LDA gives Ni$_2$Zr$_6$Si$_5$Ge [P1] (long dopant–dopant distance) a DOS within ~0.4 eV of E$_F$ of 0.503 states/eV per atom. r²SCAN gives a Re atom occupying a S lattice site in 2H-gallium monosulfide (site fraction 1/16) a total spin magnetic moment of the cell of 3 μ_B and a largest local spin magnetic moment μ$_{spin}$ of 2.341 μ_B. PBEsol predicts that CaMnIrO4 [P2/m] has a ΔE$_f$ of -1.63 eV/atom. r²SCAN gives a neutral In self-interstitial in AlInS$_3$ [P6$_3$/mmc] (30-site supercell) (remark: doubtful) a total spin magnetic moment of the cell of 0.000 μ_B and a largest local spin magnetic moment μ$_{spin}$ of 0.000 μ_B. SOGGA gives AgCuPd$_6$Ca$_8$ [Fmm2] a DOS within ~0.4 eV of E$_F$ of 0.378 states/eV per atom. r2SCAN+D3(BJ)-ATM gives a Si atom occupying an Al lattice site (next to 2 As and 2 P) in Al$_4$Ga$_3$P$_2$As$_5$ [I-4m2] (site fraction 1/8) a calculated widest gap in the density of states around E$_F$ of 1.216 eV and a calculated E$_{gap}$ (HOMO-LUMO) of 0.000 eV. r²SCAN gives GaIrCa$_2$O$_6$ [C2/m] a magnetic moment per atom of 0.20 Bohr magnetons per atom. optPBE-vdW gives a neutral N interstitial in Ca2Cu3AlGe4 [P-4m2] (30-atom cell) a DOS within ~0.4 eV of E$_F$ of 0.289 states/eV per atom. MACE-MPA-0 (machine-learned potential) gives a Ru atom occupying a Ni lattice site in Ni$_3$Si (trinickel silicide) [Pm-3m] (site fraction 1/24) a ΔE$_{sub}$ of 0.82 eV. EAM (force field) gives Al$_3$AgNi [R3m] a Hill-averaged shear modulus G$_H$ of 33.82 GPa, a Young's modulus E in the Hill approximation of 90.93 GPa, a c$_{11}$ of 158.9 GPa, a c$_{12}$ of 81.41 GPa, a c$_{13}$ of 68.85 GPa and a c$_{33}$ of 128.8 GPa. PBEsol gives Cr substituting for Al (4-fold site) in Bi2Al4O9 [Pbam] (1 in 8) a calculated E$_{gap}$ (HOMO-LUMO) of 0.092 eV. r²SCAN gives Ag$_2$Au$_5$ [C2/c] a minimum atomic pair distance r$_{min}$ of 2.882 angstrom. r2SCAN+rVV10+SOC gives a neutral Pd vacancy in Pd2S3 [Pmmn] (30-atom cell, Pd-rich) (remark: doubtful: it includes the strain energy of another functional's geometry) a formation enthalpy of 2.01 eV. HSE06 predicts that a Bi atom occupying a Fe lattice site in FeCs$_3$Br$_5$ [I4/mcm] (site fraction 1/4) (remark: doubtful) has a calculated widest gap in the density of states around E$_F$ of 1.730 eV. PBEsol predicts that a neutral In monovacancy (next to 3 S) in In$_6$Se$_3$S$_2$ [C2/m] (33-site supercell) (remark: doubtful) has a DOS within ~0.4 eV of E$_F$ of 0.329 states/eV per atom. r²SCAN gives the (11-20) surface plane of CuSrAs [P6$_3$/mmc] (6.3 Å thick) a surface energy σ of 1.01 J m-2. HISS gives a (100) thin film of RhMnSrGe$_2$ (thickness ~8 Å, Cu replacing the outermost Mn atoms) (remark: doubtful) an electron work function of 3.55 eV. PBEsol gives I substituting for S (site 2 of 3) in NaScP2S6 [Fdd2] (1 in 24) a ΔE$_{sub}$ of 0.99 eV. r²SCAN predicts that a Mo atom occupying a Sn lattice site in TiSn$_2$O$_4$ [P4$_2$/mbc] (site fraction 1/8) has a total spin magnetic moment of the cell of 4 μ_B. r²SCAN gives Ir$_{11}$PdTa$_4$ [P4/mmm] (intermediate defect pair) (remark: doubtful) a pair interaction energy (negative = attractive) of 0.088 eV. LDA+U predicts that Nd$_2$CN$_2$O$_2$ [P-3m1] has a magnetic moment per atom of 0.86 Bohr magnetons per atom. PBEsol gives the (110) surface plane of In$_2$MgSr$_3$ [P4/mmm] (8.6 Å thick) a DOS within ~0.2 eV of E$_F$ of 1.034 states/eV per atom. LDA predicts that an Al atom occupying a Sn lattice site (next to 3 Ge and 1 Si) in Sn$_2$Ge$_7$Si$_7$ [Pm] (site fraction 1/4) has a calculated E$_{gap}$ (HOMO-LUMO) of 0.000 eV. PBEsol gives Ba2AgCu [R3m] a volume per atom of 36.5 A^3/atom. PBEsol predicts that the (010) surface plane of Ga$_2$NiSc [Cmcm] (9.5 Å thick) has an electron work function of 3.48 eV. PET-MAD-S 1.6 (machine-learned potential) gives Ga substituting for As in Cu3AsS4 [I-42m] (1 in 5) a ΔE$_{sub}$ of -1.93 eV. PBEsol predicts that the (010) surface plane of CuAg$_5$ [Cm] (8.5 Å thick) has a DOS within ~0.2 eV of E$_F$ of 0.289 states/eV per atom. HSEsol gives TiNbW4N6 [Pmm2] a DOS within ~0.4 eV of E$_F$ of 0.347 states/eV per atom. r²SCAN predicts that MoN (molybdenum mononitride) [P6$_3$/mmc] has a unit-cell parameter a of 2.846 angstrom and a unit-cell edge length c of 11.39 angstrom. PBEsol gives a Mn atom occupying a Fe lattice site (next to 4 Co, 4 Fe and 4 Ni) in Ni$_2$Pd$_2$CoFe$_5$ [P4/mmm] (x_Mn = 5%) a unit-cell parameter a of 2.625 angstrom, a unit-cell edge length c of 17.24 angstrom, a mean dopant-site bond length (CN = 12) of 2.515 angstrom and a volume change per atom of 0.712 %. HSE06 predicts that a neutral Zn antisite on the Cu site (site 2 of 2) in Al$_3$ZnCu$_4$ [Pmma] (32-site supercell) has a DOS within ~0.4 eV of E$_F$ of 0.158 states/eV per atom. HISS gives the (010) surface of RuIrCo3 [Imm2] (3.5 Å film) a DOS within ~0.2 eV of E$_F$ of 0.271 states/eV per atom, a spin polarisation of the electronic states near the Fermi level of 8.69 % and a largest local spin magnetic moment μ$_{spin}$ of 2.388 μ_B.